Calculated properties

Within HSE, interstitial nitrogen complexed with phosphorus incorporated on the nitrogen sublattice in hexagonal gallium mononitride (most stable configuration of each charge state) (remark: not checked against measurements) is found to have a (0/-1) level relative to the valence band maximum of 2.85 eV, a rate of change with pressure of ET − EV for the (0/-1) level of 6 meV/GPa and a rate of change with pressure of EC − ET for the (0/-1) level of 32 meV/GPa.
An interstitial molybdenum atom in zinc-blende gallium(III) antimonide was studied in HSE (remark: an unsure finite-size correction; a lower state may be missing; spin-orbit coupling matters here, and is left out; less sure for a partly filled d or f shell; a charge may not be stable; this method missed its lab check), where its (+2/+1) level relative to the valence band maximum equals 0.04 eV and its (+2/+1) level's depth below the conduction band minimum equals 0.84 eV.
Within DD-RSH-CAM, copper incorporated on the carbon sublattice in beta-carborundum (remark: less sure for a partly filled d or f shell; this method missed its lab check) is found to have a (+3/+2) level relative to the valence band maximum of 1.31 eV and a (+3/+2) level's depth below the conduction band minimum of 1.14 eV.
Within HSE, rhenium incorporated on the indium sublattice in bixbyite indium sesquioxide (Ia-3) (24d site, 6-fold O coordination, mean distance 2.19 Å) (remark: a lower state may be missing; spin-orbit coupling matters here, and is left out; less sure for a partly filled d or f shell; the host's gap may be too narrow) is found to have a (+4/+3) level relative to the valence band maximum of 0.69 eV, a (+4/+3) level's depth below the conduction band minimum of 1.92 eV, a (+3/+2) level relative to the valence band maximum of 1.56 eV and a (+3/+2) level's depth below the conduction band minimum of 1.04 eV.
Within HSE, copper incorporated on the aluminum sublattice in alpha-aluminium oxide (R-3c) (most stable configuration of each charge state) (remark: not checked against measurements) is found to have a (-1/-2) level relative to the valence band maximum of 5.13 eV, a rate of change with pressure of ET − EV for the (-1/-2) level of 27 meV/GPa and a rate of change with pressure of EC − ET for the (-1/-2) level of 25 meV/GPa.
Interstitial Mg in ZrO2 (P42/nmc) was studied in r2SCAN with HSE06 band edges + a polaron self-interaction correction (remark: a lower state may be missing; the host's gap may be too narrow), where its (+2/+1) level relative to the valence band maximum equals 5.02 eV and its (+2/+1) level's depth below the conduction band minimum equals 0.69 eV.
freestanding 2H-WS2 (monolayer, 2% biaxial tensile strain) with one W interstitial inside the sheet was studied in r2SCAN+rVV10 (remark: the same atoms are lower as another defect; such values missed their lab check), where its (+1/0) level relative to the valence band maximum equals -0.01 eV, its (+1/0) level's depth below the conduction band minimum equals 1.48 eV and its position of the +1/0 defect transition level relative to E_vac equals -5.82 eV.
Within G0W0 from r2SCAN + r2SCAN relaxation energies, W on Ca's site in CaF2 (Fm-3m) (remark: spin-orbit coupling matters here, and is left out; less sure for a partly filled d or f shell; an unsure finite-size correction; the carriers may be the host's own; a charge may not be stable; the host's gap may be too narrow; not converged with the cell's size; not checked against measurements) is found to have a (+4/+3) level relative to the valence band maximum of 2.69 eV.